First-principles data

At the HSE06 on r²SCAN geometries level, an O atom (bonded to 1 In and 2 Ga; 3.99 Å from the defect) at an O vacancy (charge +2; the missing O was bonded to 2 In and 1 Ga; nearest metals In at 2.2 Å, Ga at 2.3 Å, In at 2.4 Å, In at 3.3 Å and Ga at 3.6 Å) in a-InGaZnO<sub>4</sub> at a low density of 5.53 g/cm³ (remark: such values missed their lab check; a learned potential made the glass) shows a quadrupole coupling C_Q of ¹⁷O of 5.82 MHz.